crystal; symmetry; functional; remark; ω_max(Γ) [cm⁻¹]
Ti3SnC; #221; SevenNet-l3i5 (machine-learned potential); without LO-TO splitting; 493
Zr3MoC4; #139; PBEsol; without LO-TO splitting; 635
C4H4N8O2; #14; HSE06+D3(BJ); without LO-TO splitting; 3439
Si2CO6; C222; PBEsol; without LO-TO splitting; 1263